Simulation summary

PW6B95-D3(BJ)//ωB97X-D3(BJ) run on gaseous Ni(CH3N(CH3)NH)(tmeda)Cl, tmeda: tetramethylethylenediamine (remark: a ground state's spin is unsure) finished: energy of the singlet relative to the triplet = -1.8 kJ/mol